Simulation summary

Compound; Space group; Case; Functional; Result
NaCl-type gallium phosphide; -; -; DFT (PBEsol); "density of states within about 0.2 eV of the Fermi energy 0.530 states/eV per atom; avg. Fermi velocity v_F 8.493 10⁵ m/s; total energy per atom referenced to the wurtzite (B4) structure 333.6 meV atom⁻¹"
copper(II) sulfide; Cccm, orthorhombic; -; DFT (PBEsol); "density of states within about 0.2 eV of the Fermi energy 0.381 states/eV per atom; avg. Fermi velocity v_F 6.394 10⁵ m/s; ΔE (vs. P42/mmc phase) 0.10 meV atom⁻¹"
IrPtSi₄; P4/mmm, tetragonal; -; r2SCAN meta-GGA; density of states within about 0.2 eV of the Fermi energy 0.194 states/eV per atom
GeS₄Sb₂; R3̄m, rhombohedral; +1% equibiaxial strain in (0001), other strain components zero; r2SCAN meta-GGA; density of states within about 0.2 eV of the Fermi energy 0.373 states/eV per atom
TaTiW₆; Pmmm, orthorhombic; +1.6% equibiaxial strain in (001), other strain components zero; WC; density of states within about 0.2 eV of the Fermi energy 0.535 states/eV per atom
C₃Si₆Sn; Cm, monoclinic; shear strain of +1.8% between the [100] and [010] directions; r2SCAN meta-GGA; "density of states within about 0.2 eV of the Fermi energy 0.195 states/eV per atom; energy difference ΔE with respect to the unstrained lattice 0.924 meV atom⁻¹; shear stress component 1.178 GPa"
CMoSTi; P6̄m2, hexagonal; -; DFT (PBE); density of states within about 0.2 eV of the Fermi energy 0.464 states/eV per atom
Fe₂H₂Th; P6/mmm, hexagonal; -; r2SCAN+rVV10; "density of states within about 0.2 eV of the Fermi energy 0.520 states/eV per atom; spin polarisation in the vicinity of the Fermi level -33.35 %; maximum site-projected spin moment 2.403 μB"